Simulation summary

| compound | system | method | remark | result |
|---|---|---|---|---|
| (benzene)(1,3-cyclohexadiene)ruthenium adsorbed on bare TiN(100) | coverage 0.86 per nm², intact | r2SCAN+rVV10 | partly dissociated, with a bond stretched by over 18% | shortest bond from adsorbate C to surface Ti 2.56 angstrom; shortest bond from adsorbate H to surface Ti 2.19 angstrom; shortest bond from adsorbate Ru to surface N 2.08 angstrom; largest Δr(Ru–C) upon adsorption 2.147 angstrom; largest C-C bond length change, adsorbed minus free molecule -0.049 angstrom; largest Δr(C–H) upon adsorption 0.010 angstrom |
| CH2C/Ti5Si3(0001) with mixed Si/Ti termination | - | rev-vdW-DF2 | the program warned about an electronic state | shortest C–Ti bond length between adsorbate and surface 1.94 angstrom; shortest H–Ti bond length between adsorbate and surface 2.02 angstrom; adsorbate C–C bond length 1.41 angstrom; largest C-H bond length inside the adsorbate 1.15 angstrom |
| CH2 adsorbed on bare C54-TiSi2(001) | coverage 0.64 per nm², intact | r2SCAN+rVV10 | the thin slab distorts; the surface is metastable, as it has a lower form | shortest bond from adsorbate C to surface Ti 2.55 angstrom; shortest bond from adsorbate C to surface Si 1.94 angstrom; largest Δr(C–H) upon adsorption 0.038 angstrom |
| AlMe3 adsorbed on bare rutile TiO2(110) | coverage 0.87 per nm², intact | r2SCAN+rVV10 | partly dissociated, with a bond stretched by over 18%; at best metastable, as a reacted form is lower in r2SCAN+rVV10 | shortest bond from adsorbate C to surface Ti 2.17 angstrom; shortest bond from adsorbate Al to surface O 1.81 angstrom; largest Δr(Al–C) upon adsorption 0.400 angstrom |